With r²SCAN with semicore states, we obtain for an O atom (bonded to 2 In and 1 Zn at 1.97 to 2.07 Å) in amorphous InGaZnO4 with a low mass density of 5.24 g cm⁻³ (quenched, defect-free, sample ID 7) (remark: such values missed their lab check; a learned potential made the glass) a ¹⁷O quadrupolar coupling constant C_Q of -4.90 MHz.